Simulation summary

Calculations on Y on Sn's site in rutile SnO2 (space group P42/mnm) (charge 0, spin 1/2, about Cs symmetry, nucleus: Sn with 6 O at 2.06 to 2.08 Å, 4.74 Å from the atom with the most spin, mean of 2 alike) with HSE06 hybrid DFT (remark: the isotropic part lacks core polarization) yield an a<sub>iso</sub>(¹¹⁹Sn) of 19.2 MHz and an A<sub>dip</sub>(¹¹⁹Sn) (A∥ = A<sub>iso</sub> + 2A_dip) of -0.94 MHz.